Calculations on a neutral hafnium-site vacancy (V$_{\mathrm{Hf}}$) (7-fold site) in CdHfO$_3$ (Cm, no. 8) (supercell size: 30 atoms) with DFT-PBE yield a mean radial displacement of the defect's first coordination shell (positive outward) of 0.326 angstrom and a displacement d$_{max}$ of the most displaced host atom of 1.055 angstrom.